DFT results

HgCdSe2 (mercury cadmium selenide) (space group P3m1); r²SCAN+rVV10; mean Bader basin volume (Hg) 27.1 Å³; mean Bader basin volume (Cd) 22.3 Å³; mean Bader basin volume (Se) 32.8 Å³
Ba4CaTe5 (barium calcium telluride) (space group R-3m); r²SCAN+rVV10; volume 41 Å³ per atom
Na2Nb4O11 (space group Cc); r²SCAN; mean Bader basin volume (Na) 9.3 Å³; mean Bader basin volume (Nb) 8.9 Å³; mean Bader basin volume (O) 13.9 Å³
Mo3MnB4 (space group Pm); r²SCAN; plasma frequency 2.60 eV; rms Fermi velocity 2.72 ×10⁵ m/s; resistivity times mean free path 21.2 ×10⁻¹⁶ Ω m²; lowest plasma frequency 2.34 eV; highest plasma frequency 2.87 eV; resistivity times mean free path along best axis 17.7 ×10⁻¹⁶ Ω m²
CsYCuBr6 (cesium yttrium copper bromide) (space group P1); r²SCAN+rVV10; electron density of states mass 5.7 m_e; effective density of conduction states at 300 K 3.4e+20 per cm³; distance to the next conduction band of its spin 3.35 eV; distance to the conduction bottom of the other spin 3.42 eV; hole mass 4.1 m_e; hole density of states mass 2.7 m_e
TbHS (space group P-6m2); r²SCAN; hole mass (in the ab plane) 0.19 m_e; hole mass (along c) 1.2 m_e
Pd8Au2Te (palladium gold telluride) (space group Immm); HSE; calculated band gap with spin-orbit coupling 0.00 eV
AgCo2Se4 (silver cobalt selenide) (space group Fd-3m); r²SCAN; formation energy -0.3 eV per atom